Crystal & Symmetry & Theory & Remark & Result \\
\hline
Sr2Cu3O5 & Cmmm, #65 & r2SCAN+U & - & ω_max(Γ) without LO-TO splitting 600 cm^-1; relative contribution of the strongest band to the total infrared intensity 29 %; integrated molar absorption coefficient of the strongest IR line 1636 km/mol per formula unit; volume-normalised total infrared band strength 43.13 km/mol per Å³; wavenumber of the most intense infrared absorption band 553 cm^-1 \\
WZ indium(III) phosphide & - & derived from AMSET without the carriers' screening of phonons (r2SCAN's bands fitted to HSE06's, with spin-orbit coupling), and from the phonons' Boltzmann equation (r2SCAN+rVV10) & - & peak p-type ZT at 600 K with the lattice thermal conductivity scaled from 300 K 0.061 \\
Ba9Nb2O(CN2)N8 & P-1, #2 & r2SCAN+rVV10 & - & net spin moment 0.00 μB/atom \\
Sm2RhCu & P21/m & r2SCAN, for the best-conducting or the mean polarisation & above a zero of ε1 at 1.63 eV that is too damped to count & lowest plasmon energy (best-conducting or mean polarization) 12.30 eV \\